Calculations on a 2D sheet of GaTeSiAs (space group P3m1) (4-layer stack) with GAM (remark: doubtful) yield a calculated direct band gap of 0.327 eV.
With PBEsol, we obtain for the AlZn2Pd6La3 (10-10) surface (space group P-3m1) (14.7-Å-thick slab) a surface energy of 1.0 J m-2.
Calculations on the point defect V_B^× (9-fold site) in Mn5B3 (space group Fmmm) (32-site supercell, μ_Mn at the Mn-rich limit) with BEEF-vdW (remark: doubtful: it includes the strain energy of another functional's geometry) yield an energy of formation of 1.0 eV.
Calculations on Pb2Mg2TeSSe2 (space group P-1) with r2SCAN yield a V/N of 26 Å3/atom.